First-principles data

## MoSi2P4 [P63/mmc, hexagonal]
DFT (r2SCAN) results
ΔE_f: -0.36 eV per atom

## Ce2UO6 [Immm, orthorhombic]
r2SCAN+U results
ΔE_f: -3.76 eV per atom

## AlCr2WO8 [Imm2, orthorhombic]
PBE+U results
ΔE_f: -2.41 eV per atom

## Ho2NiAl3 [R-3m, rhombohedral]
DFT (r2SCAN) results
ΔE_f: -0.57 eV per atom

## rhombohedral K2Sn2O3 [R-3m]
DFT-PBE results
ΔE_f: -1.43 eV per atom

## NiSe [Pca21, orthorhombic]
DFT (r2SCAN) results
ΔE_f: -0.23 eV per atom
lab value: NiSe (phase not stated): formation enthalpy = -74.9 kJ/mol (298 K)

## SbBrCl2 [P21/m, monoclinic]
r2SCAN+rVV10 results
ΔE_f: -0.93 eV per atom

## CsMnHfSbTe2 [Cmcm, orthorhombic]
r2SCAN+rVV10 results
ΔE_f: -0.82 eV per atom

## HfNbV4 [R-3m]
DFT-PBE results
ΔE_f: -0.01 eV per atom

## LuThPt [Fmmm, orthorhombic]
DFT (r2SCAN) results
ΔE_f: -0.83 eV per atom

## K3LaTe6 [R-3c, rhombohedral]
r2SCAN+rVV10 results
ΔE_f: -1.00 eV per atom

## α-LiGaSiO4
DFT (r2SCAN) results
ΔE_f: -2.60 eV per atom

## CsGaI4 [Pnma, orthorhombic]
HSEsol results
ΔE_f: -1.01 eV per atom

## LaOHSe [P4/nmm, tetragonal]
DFT (r2SCAN) results
ΔE_f: -2.15 eV per atom

## Mn2Fe2Co3Ni [P4/mmm]
DFT-PBE results
ΔE_f: -0.04 eV per atom

## Co2CrBr6 [Pnnm, orthorhombic]
r2SCAN+U results
ΔE_f: -0.73 eV per atom